Computed values

r²SCAN predicts that YNi4As2 (space group R-3m) has an Y-site V_zz of -2.84 ×10²¹ V/m², an asymmetry parameter of the electric field gradient at Y of 0.00, an As-site V_zz of -4.44 ×10²¹ V/m², an asymmetry parameter of the electric field gradient at As of 0.00, a magnitude of the As quadrupole coupling constant of 33.4 MHz and a highest ν_NQR(As) of 16.7 MHz. r²SCAN predicts that Y2CoNi3As4 (space group P-4m2) has a site-resolved magnetic moment (Co) of 1.39 Bohr magnetons. r2SCAN+rVV10 gives orthorhombic Na2SnBr5 (space group #63) a Fermi-level DOS including spin-orbit effects of 0.24 per eV per atom. HSE06 gives monoclinic Cs2Pu2HfSe6 (space group #12) a calculated smallest direct band-gap energy E_g,dir of 2.15 eV. r2SCAN+U predicts that tetragonal MgMnGaO4 (space group #91) has a Bader partial charge averaged over Mg sites of 1.75 e, a Bader partial charge averaged over Mn sites of 1.83 e, a Bader partial charge averaged over Ga sites of 1.98 e and a Bader partial charge averaged over O sites of -1.39 e. r2SCAN+U predicts that triclinic LiMo3O4(PO4)3 (space group #2) has a m*_h,a of 2.0 m₀. r²SCAN gives MoN2 (space group P63/mmc) a Bader partial charge averaged over Mo sites of 1.70 e and a Bader partial charge averaged over N sites of -0.85 e. r2SCAN+U+rVV10 gives monoclinic K2VI4Br2 (space group #12) an average volume per atom of 34.8 A^3/atom.